According to a collision-limit estimate on PBE0-D3(BJ) with Lindemann falloff, the gas-phase reaction W((CH3)3CN)2(N(CH3)2)2 → W((CH3)3CN)2(N(CH3)2) + N(CH3)2 (remark: not checked against measurements) has a log10 of an upper bound on the rate constant in s⁻¹ at 300 °C, in 100 Pa of N₂ of -10.9.
According to LAK on r²SCAN geometries, an O atom (bonded to 3 In and 1 Zn at 1.95 to 2.36 Å) in amorphous 3:1:2 indium-gallium-zinc oxide (quenched, defect-free, sample ID 4) (remark: such values missed their lab check; a learned potential made the glass) has a C_Q (e²qQ/h) of ¹⁷O of 3.15 MHz.
At the PBEsol + Boltzmann transport with a constant relaxation time level, orthorhombic Ba₂BiSb₂ (Immm, #71) (crystal structure from r²SCAN, cell edges a, b, c in order of increasing length) (remark: the same calculation in r2SCAN missed its lab check on Hall coefficients for a constant mean free path; without dispersion, so weakly bound layers or chains may lie too far apart; a component's sign depends on the scattering that is assumed; so anisotropic that a polycrystal's value can lie far from the mean) shows an ordinary low-field Hall coefficient R_H for B ∥ a at 295 K (negative for electrons) of -2.51 ×10⁻¹⁰ m³/C, a weak-field ordinary Hall coefficient at 295 K with the magnetic field along the b axis of 13.6 ×10⁻¹⁰ m³/C, a low-field ordinary R_H (295 K, H ∥ c) of 7.28 ×10⁻¹⁰ m³/C and an ordinary ⟨R_H⟩ (295 K, B → 0, orientation average) of 6.11 ×10⁻¹⁰ m³/C.
According to HISS, the O-site Cl dopant in amorphous InGaZnO (In/Ga/Zn = 4/2/3) (at an O site with original In–O bond lengths of 2.05, 2.10 and 2.11 Å) (remark: a learned potential made the glass; not checked against measurements; one site in one model; includes a lasting rearrangement of the glass) has a charge-state transition level (1+/1−) under the CBM of -0.55 eV.